{"compound": "surface-bound AlH2(CH3) on aluminum-terminated NiAl(100)", "method": "detailed balance with unit sticking on RPBE//rev-vdW-DF2", "remark": "the same calculation in rev-vdW-DF2 missed its lab check on binding energies", "log10(k_des/s⁻¹) at 200 °C": -6.5, "log10(k_des/s⁻¹) at 300 °C": -2.5, "log10(k_des/s⁻¹) at 400 °C": 0.3}
{"compound": "diamond cubic Si", "space_group": "Fd-3m", "system": "Na–Zn defect pair (Na(i)–Zn(Si)), μ_tot(q = 0) = 1 μB, μ_tot(q = -1) = 0 μB", "method": "DFT-HSE06", "generalised configuration coordinate offset ΔQ between the 0 and -1 charge states [amu^½ Å]": 1.79, "max. atomic displacement, 0/-1 [angstrom]": 0.17}
{"compound": "gaseous In(acac)", "system": "name: (acetylacetonato)indium", "method": "binary-encounter-Bethe (BEB) theory on G0W0 levels//ωB97X-D3(BJ)", "remark": "this method missed its lab check", "total electron ionization (EI) cross-section maximum [Å²]": 20.4}
{"compound": "H-terminated 4H-SiC(000-1) (one H per surface C atom)", "system": "etch step (*Si)3CH + H(g) → (*Si)2CH2 + *Si• (H• breaking the C-Si back bond, from the C side), simulation box with 0.98 nm² in-plane area", "method": "HSE06-D3(BJ)//r²SCAN+rVV10 with a CCSD(T) cluster correction", "remark": "this method missed its lab check on barriers; a lower path may exist; on the hexagonally stacked one of this polytype's two terraces; semilocal DFT tends to lower or remove radicals' barriers", "barrier height ΔE‡ above the adsorbed pre-reaction complex [eV]": 1.38, "transition state energy ETS referenced to the free reactants [eV]": 1.37, "reverse barrier [eV]": 0.74, "overall activation energy (maximum energy increase from any state to any subsequent state) [eV]": 1.38}
{"compound": "monoclinic BiSbTe3", "space_group": "P2/m", "system": "W at an interstitial site (W(i)), atomically ordered alloy", "method": "DFT-HSE06", "remark": "a lower state may be missing; a further charge may be stable; this method missed its lab check", "most positive stable charge [e]": 3, "minimum stable charge state [e]": 0.00}
{"compound": "hexagonal La2O3", "space_group": "P-3m1", "system": "Al on La's site next to N on O's site, charge +2, spin 1/2, on the O site with 4 La at a mean 2.39 Å, about C1 symmetry, nucleus: La with 7 O at 2.39 to 2.75 Å, 5.42 Å from the atom with the most spin", "method": "r²SCAN on HSE06 geometries", "remark": "the isotropic part lacks core polarization", "isotropic HFCC for lanthanum-139 [MHz]": 8.37, "b(¹³⁹La) (A∥ = a_iso + 2b) [MHz]": 1.73}
{"compound": "hydroxylated m-HfO2(-111) with 2.3 terminal and 2.3 bridging OH groups per nm²", "system": "band of the bend of CH bonded to two C and Ru (the 4th highest in wavenumber of 4 such; 6 modes per cell) at the reacting site after the step O-H* + Ru(EtCp)(dmpd) → O-Ru(EtCp)* + Hdmpd (dmpd = 2,4-dimethylpentadienyl), computational cell 1.3 nm² in area", "method": "r²SCAN+rVV10", "remark": "not checked against measurements; the product may have lower forms", "IR intensity per cell with the field normal to the surface [km/mol]": 19}
{"compound": "orthorhombic magnesium zinc oxide (MgZnO2)", "space_group": "Pmc21", "system": "Ir-for-Mg substitution (Ir(Mg)), atomically ordered alloy", "method": "DFT-HSE06", "zero-phonon energy for electron capture at a centre of charge +2 [eV]": 2.16, "relaxation energy for electron capture in charge state +2 [eV]": 1.19, "mean phonon energy ħω for electron capture at q = +2 [meV]": 79, "S (Huang–Rhys, lower bound) for e⁻ capture at q = +2": 15.1, "classical barrier height Eb for radiationless electron capture at defect charge +2 [eV]": 0.20, "peak emission energy Eem for electron capture at charge +2 (if radiative) [eV]": 0.97}
{"compound": "bare (110) surface of GaSb", "system": "etch step CH3F(g) → CH3 (on 1 Sb) + F (on 1 Ga) (CH3F breaking its C-F bond), simulation box with 1.58 nm² in-plane area", "method": "r²SCAN+rVV10", "scissile F–C bond length in the transition structure [angstrom]": 1.80, "transition-state imaginary frequency ν‡ (lower limit) [cm⁻¹]": 483}
{"compound": "bare NiSi(010), in the setting Pnma, whose b is the shortest axis", "system": "surface Ni atom (bonded to H and 5 Si, and to Si of the adsorbate; 0.2 Å above the adsorbate-free surface's top heavy atom) beside intact adsorbed SiH3(NMe2), coverage 0.89 per nm²", "method": "r²SCAN on r²SCAN+rVV10 geometries", "remark": "the thin slab distorts; the surface is metastable, as it has a lower form", "atoms-in-molecules (AIM) charge on Ni in the ground state [e]": -0.17, "Bader charge of Ni with the core hole (hole charge included) [e]": 0.14}
{"compound": "amorphous InGaO_x (In/Ga = 1/1)", "system": "O atom (bonded to 2 In and 2 Ga; 3.17 Å from the defect) at an O vacancy with one H 3.2 Å away (charge -1; as H on metal; the missing O was bonded to 3 In and 1 Ga; the metals nearest to the vacant site are Ga at 1.7 Å, In at 1.8 Å, In at 2.5 Å, Ga at 3.6 Å and Ga at 3.7 Å)", "method": "HSE06 on r²SCAN geometries", "remark": "such values missed their lab check; a learned potential made the glass; metals trap two of the electrons, and in HSE06 such forms are almost never as stable as charge +1", "¹⁷O quadrupole coupling constant (C_Q) [MHz]": 2.35}
{"compound": "zinc blende GaP", "system": "Zn–Si defect pair (Zn(Ga)–Si(Ga)), energetically preferred configuration in each charge state", "method": "DFT-HSE06", "remark": "not checked against measurements", "change in defect formation energy at -1.5% volumetric strain under hydrostatic deformation, charge state 0 [meV]": -39, "change in defect formation energy at +1.5% volumetric strain under hydrostatic deformation, charge state 0 [meV]": 37, "ΔEf at -2% biaxial strain in the (001) plane, lowest-energy defect orientation, q = 0 [meV]": -67, "ΔEf at +2% biaxial strain in the (001) plane, lowest-energy defect orientation, q = 0 [meV]": 45, "ΔE_form (-1% strain, uniaxial stress ∥ [110], q = 0, most stable orientation) [meV]": -16, "ΔE_form (+1% strain, uniaxial stress ∥ [110], q = 0, most stable orientation) [meV]": 11}
{"compound": "SiHI2–H bond-breaking step SiH2I2* → SiHI2* + H* on Si-terminated CoSi2(111) with 6.3 CH2CHCH2 nm⁻² preadsorbed", "system": "slab area 1.12 × 10⁻¹⁴ cm² per cell", "method": "RPBE//rev-vdW-DF2", "remark": "the surface itself rearranges; the layer rearranges into a higher form than its reference, and a lower one may exist; the search may have missed a lower arrangement of the layer; the barrier may be too low, as DFT didn't follow the whole path; the reactant is unbound in this method, so this means little", "forward barrier Ea,fwd, referenced to the adsorbed reactant [eV]": 2.61}
{"compound": "orthorhombic titanium silicide (TiSi)", "space_group": "Pnma", "system": "Sc impurity, element-rich limits at μi = μi(pure element) or where a vacancy formation energy reaches zero, other compounds neglected", "method": "PBEsol on r²SCAN geometries", "remark": "the same calculation in r2SCAN missed its lab check", "activation energy for Ti-vacancy-mediated diffusion at equilibrium under Ti-rich conditions, referenced to the most stable site [eV]": 6.65, "activation energy for Ti-vacancy-mediated diffusion at equilibrium under Si-rich conditions, referenced to the most stable site [eV]": 4.94}
{"compound": "the gas-phase protolysis B(CH3)3 + CH3CH2OH → B(CH3)2(OCH2CH3) + CH4", "method": "PW6B95-D3(BJ)//ωB97X-D3(BJ)", "molar reaction enthalpy ΔrH at T = 298 K [kJ mol⁻¹]": -147.0}
{"compound": "a-In–Ga–Zn–O with cation ratio In:Ga:Zn = 3:1:1", "system": "O atom (bonded to 2 In and 1 Ga; 2.56 Å from the defect) at an O vacancy holding one H (charge +1; as H on metal; the missing O was bonded to 2 In, 1 Ga and 1 Zn; nearest metals Ga at 1.7 Å, In at 2.2 Å, In at 2.3 Å, Zn at 2.7 Å and Ga at 3.2 Å)", "method": "DFT-r2SCAN", "remark": "not checked against measurements; a learned potential made the glass; includes a lasting rearrangement of the glass; without the cell's charged background, about 0.2 eV higher per unit of positive charge; with the core hole its sign may differ", "initial-state ΔBE(O 1s) vs. the O mean in the defect-free film [eV]": -0.12, "initial-state O 1s core-level binding energy shift relative to the same atom in the defect-free structure [eV]": -0.05}